DFT results

Formula, Space group, System, Theory, Remark, Energy of formation [eV]
Cu₂TeBr₆, "R-3, rhombohedral", "Va_Br⁰ center, 36-atom cell, from the pure elements", r2SCAN+D3(BJ), -, 1.75
Mo₅RuIrAl, "Pmm2, orthorhombic", "Mo_Ru⁰ center, 32-atom cell, from the pure elements", PBEsol, -, -0.09
MgPt3, Cmmm, "neutral Mg-on-Pt antisite (next to 2 Mg and 10 Pt), 32-atom cell, Pt-rich", PBEsol, -, 1.06
SnSi₆Ge₇, "Cm, monoclinic", "Va_Si⁰ center (site 4 of 6), 42-atom cell, from the pure elements", PBEsol, doubtful, 2.24
La14AlSn, P4/mmm, "neutral He interstitial, 32-atom cell, from the pure elements", r2SCAN, -, 1.23
ZnSnO3, R32, "neutral H interstitial, 40-atom cell, from the pure elements", PET-OMat-S (machine-learned potential), -, 0.41
Rh₃Ni, "I4/mmm, tetragonal", "Rh_Ni⁰ center, 32-atom cell, Rh-rich", SevenNet-0 (machine-learned potential), -, 0.16
Pb₃SnSSe₃, "Pmm2, orthorhombic", "Va_Se⁰ center (site 3 of 3), 32-atom cell, from the pure elements", MS2, doubtful: it includes the strain energy of another functional's geometry, 2.16